DFT results

## KInO2 [R-3m]
DFT (PBEsol) results
average volume per atom: 14.4 A^3/atom